Calculated properties

clean silicon (111) surface with its 2×2 adatom–rest-atom reconstruction, Si atom (in ClH2Si; bonded to 2 H and Cl, and to Si of the surface) of reacted SiH2Cl2 (split into ClH2Si (on Si) and Cl (on Si)), adsorption density 0.65 nm⁻² by r²SCAN on r²SCAN+rVV10 geometries (remark: the real surface's full reconstruction is left out; other products may be lower) → Bader atomic charge q(Si) in the electronic ground state 1.93 e, q_Bader(Si) with the core hole (hole charge included) 1.03 e, Bader electrons gained by the adsorbate upon core-hole creation (overestimates the charge transfer) 0.75